Computed values

Ba5In2Zn (Pbam), (010) surface, d_slab = 21.2 Å by DFT (PBEsol) => electronic density of states near the Fermi level (within about 0.2 eV) 0.852 states/eV per atom
MoPt2-type Pt2W, (010) surface, d_slab = 9.9 Å by DFT (PBEsol) => workfunction 5.21 eV
La2CuZn4Al3 (P-4m2), neutral Zn vacancy (site 2 of 3), 30-atom cell, from the pure elements by BLYP (remark: doubtful: it includes the strain energy of another functional's geometry) => formation enthalpy 1.04 eV
N7Nb4TaV2 (P-6m2), C dopant on a N site (site 2 of 4), 3.57% C doping by r²SCAN+rVV10 (remark: doubtful) => net spin magnetisation per cell 0.300 Bohr magnetons, highest spin moment of any atom 0.020 Bohr magnetons
BaRh2Zn2 (I4/mmm), Cs dopant on a Ba site, substitution level 1/5 by BEEF-vdW => electronic density of states near the Fermi level (within about 0.4 eV) 0.569 states/eV per atom
HfRuCoAl (F-43m) by DFT (PBEsol) => atomic volume 14.1 Å³/atom
Mo5Nb (C2/m) by DFT (PBEsol) => atomic volume 15.6 Å³/atom
Cd2HgTe3 (P-4m2), neutral Cd vacancy (site 2 of 3), supercell of 24 atoms by DFT (PBEsol) (remark: doubtful) => net spin magnetisation per cell 0.285 Bohr magnetons, highest spin moment of any atom 0.038 Bohr magnetons
Zr8C2SO (C2/m) by DFT-LDA (remark: doubtful: it includes the strain energy of another functional's geometry) => ΔH_f -1.10 eV/atom
CoSc2Si2 (P4/mbm), neutral Sc vacancy, 30-atom cell, chemical potentials of the pure elements by WC (remark: doubtful: it includes the strain energy of another functional's geometry) => formation enthalpy 3.58 eV
CuPdRhTi (Pmmm), Ta dopant on a Ti site, substitution level 1/8 by HSE06 hybrid DFT => electronic density of states near the Fermi level (within about 0.4 eV) 0.322 states/eV per atom
Ag4Mg5Pd, thin (101)-oriented layer, parent-cubic {510} orientation, thickness of about 13 Å, with replacement of the outermost silver by lithium by HSE06 hybrid DFT => workfunction 3.30 eV
As2CrSc (R-3m) by HSE06 hybrid DFT => net magnetic moment μ 0.73 μ_B/atom
Ga2Al3BN6 (R3), neutral Al vacancy, 48-atom cell by MVS => net spin magnetisation per cell 3 Bohr magnetons, highest spin moment of any atom 0.566 Bohr magnetons
S5Se3Sn3Ti (Pm), Bi dopant on a S site (site 1 of 5), 10% Bi doping by rVV10 => calculated ε(lowest unoccupied) − ε(highest occupied) 0.000 eV
AlLu2O6Sc (R3), Zr dopant on a Sc site, substitution level 1/4 by HSE06 hybrid DFT => calculated largest spacing between adjacent energy levels near the Fermi level 4.068 eV, calculated ε(lowest unoccupied) − ε(highest occupied) 1.533 eV, net spin magnetisation per cell 1 Bohr magnetons, highest spin moment of any atom 0.161 Bohr magnetons